Computed values

Within r²SCAN+rVV10, the (1 1 0) face of Ba1 Se4 Sn1 Sr1 [Ama2] (top layer Se, then Se and Se, from the bulk band edges) is found to have an EA of 3.85 eV.
The (010) surface of BaAl4S7 [Pmn21] (ending in Ba (out of BaS3) over 3 S (out of BaS3) and 2 Al, from the bulk band edges) was studied in hybrid DFT (HSE06), where its EA equals 0.75 eV.
Within DFT (r2SCAN), the (1 0 0) face of Ca2 O8 Rh3 [C2/m] (top layer Ca, then 4 O, from the bulk band edges) is found to have an EA of 3.92 eV.
Within r²SCAN+rVV10, the (110) surface of zinc-blende MgSe [F-43m] (ending in MgSe over MgSe, from the bulk band edges) is found to have an EA of 3.27 eV.
Within hybrid DFT (HSE06), the (001) surface of NaBr·2H2O [P21/c] (ending in Na over H, from the bulk band edges) is found to have an EA of 2.01 eV.
The (0 1 0) face of Al1 F5 Fe1 [Immm] (top layer F, then FeAlF3, from the bulk band edges) was studied in hybrid DFT (HSE06), where its EA equals 2.35 eV.
The (010) surface of Hg2ZnS3 [Cmc21] (ending in S over Hg2ZnS2, from the bulk band edges) was studied in hybrid DFT (HSE06), where its EA equals 5.09 eV.
The (0001) face of C3 Co1 N3 Sr3 [P63/m] (top layer C3 Co1 N3 Sr3, then C3 Co1 N3 Sr3, from the bulk band edges) was studied in hybrid DFT (HSE06), where its EA equals 1.13 eV.
The (1-10) surface of C2H5KN3O3PS2 [P-1] (ending in S over half a plane of H and HN, from the bulk band edges) was studied in r²SCAN+rVV10, where its EA equals 2.29 eV.
Within DFT (r2SCAN), the (1 1 0) face of Ga1 Ho3 S6 [Cmc21] (top layer S, then Ho, from the bulk band edges) (remark: 4f levels left out) is found to have an EA of 3.50 eV.
Within hybrid DFT (HSE06), the (110) surface of In2TeSe4 [I4/m] (ending in half a plane of Te over Se, from the bulk band edges) is found to have an EA of 3.91 eV.
Within hybrid DFT (HSE06), the (11-3) surface of NaLa2OsO6 [P21/c] (ending in O over 2 O, from the bulk band edges) is found to have an EA of 2.96 eV.
The (1 3 0) face of Li1 O6 Sb1 W1 [Pbcn] (top layer a half layer of O, then a half layer of O and O, from the bulk band edges) was studied in hybrid DFT (HSE06), where its EA equals 5.23 eV.
Within hybrid DFT (HSE06), the (0 1 0) face of Cd1 Cu2 S3 Se1 Sn1 [Cm] (top layer CdSnSeS, then CuS, from the bulk band edges) is found to have an EA of 4.62 eV.
Within hybrid DFT (HSE06), the (0 1 0) face of Cu1 F6 Ge1 [P-1] (top layer F, then 2 F, from the bulk band edges) is found to have an EA of 5.94 eV.
Within hybrid DFT (HSE06), the (3 1 1) face of thiospinel CoRh2S4 (top layer Rh, then 3 S, from the bulk band edges) is found to have an EA of 4.50 eV.